rev-vdW-DF2 run on adsorbate-free Al(111) surface, ordered monolayer of the phosphonic acid C8H19O3P (R-PO(OH)2 → RPO3* + H2, R = octyl) (remark: not checked against measurements; a thicker slab binds a little more weakly; a small difference, which magnifies errors) finished: energy change per molecule added on taking the packing density from 3.63 to 4.15 per nm² (negative if energy is released) = -3.9 eV
r²SCAN+rVV10 on rev-vdW-DF2 geometries run on pristine AlN(10-10), ordered monolayer of the carboxylic acid C12H24O2 (R-COOH → RCOO* + H*, R = undecyl, H* on a surface anion) (remark: not checked against measurements; a small difference, which magnifies errors) finished: energy change per molecule added on taking the packing density from 2.59 to 3.24 per nm² (negative if energy is released) = -5.8 eV, energy change per molecule added on taking the packing density from 3.24 to 4.32 per nm² (negative if energy is released) = -3.1 eV